At the r²SCAN+rVV10 level, the (001) surface of Sc2Te3 (space group Immm) (ending in half a plane of Te over Sc) shows a surface energy of 0.61 J/m2.
At the hybrid DFT (HSE06) level, Ca on the Cu site (Ca_Cu) in CaCu2O4 (space group I4_1/a) shows a transition level above valence band (0/-1) of 1.02 eV and a transition level below conduction band (0/-1) of 1.25 eV.
At the r²SCAN with HSE06 band edges level, Dy substituting for Sn in SnTa2O6 (space group C2/c) (Δμ at the growth limit of lowest defect ΔHf) (remark: further charges may be stable) shows a formation energy with Fermi level in mid gap of 1.03 eV.
At the DFT (r2SCAN) level, the MgCdZn2S4(110) surface (space group I-42m) (Zn2S2-terminated, with MgCdS2 beneath, from the bulk band edges) shows an ionization potential of 6.68 eV.